Calculated properties

* NbNiB2 in Pnma: r2SCAN meta-GGA G 188 GPa, tensile modulus 463 GPa